Computed values

## reaction in which HF₂⁻, accompanied by NH₄⁺, splits the Si–N bond of the silicon nitride model fragment Si(OH)₃-NHSiH₃ in an aqueous medium, 3 more waters included explicitly, 1 mol dm⁻³ etchant with its components already associated, proceeds associatively, not by the lowest path found
ωB97M-V/C-PCM//B3LYP-D4 results
remark: this method missed its lab check; ωB97M-V's Si-N barriers are far below those from measured etch rates
ΔG‡ at 25 °C (maximum rise in G from the reactants or any prior minimum): 64.1 kJ mol⁻¹

## reaction Zn(SH)₂(g) + e⁻ → Zn(SH)(g) + SH⁺(g) + 2e⁻
PBE0-D3(BJ)//ωB97X-D3(BJ) results
remark: not checked against measurements
thermochemical threshold at 0 K: 13.87 eV

## substrate-free Hf₀.₅Zr₀.₅O₂ film with a thickness of 8 cation layers, cut parallel to the (101) plane of the polar Pca21 crystal, polar axis [001], Hf planes alternating with Zr planes, O → 2 F substitution at a coverage of 2 per 37 Å² on each surface
r2SCAN+rVV10 results
remark: not checked against measurements; it may have no barrier to the lower form; only metastable
average Bader charge on the cations of cation plane 7, counting from the surface with positive polarization charge: 2.70 e
average Bader charge on the cations of cation plane 8, counting from the surface with positive polarization charge: 2.72 e

## methylated amorphous SiO₂ with 2.8 Si-CH₃/nm² and 1.4 OH/nm² (model of SiOCH), reaction O-H* + CoCp2 → O-Co(C5H5)* + CpH (CoCp2 = bis(cyclopentadienyl)cobalt) at a full inhibitor layer of acetic acid (bound by AcOH + OH* → C2H3O2* + H2O; 0.7 per nm²), slab cell with a surface area of 1.45 nm²
r2SCAN+rVV10 results
remark: not checked against measurements; one patch of a glass that a learned potential made; the slab may have a lower form
adsorbed-product state energy with respect to the isolated reactants: 0.26 eV
overall reaction energy, separated reactants to separated products: 1.50 eV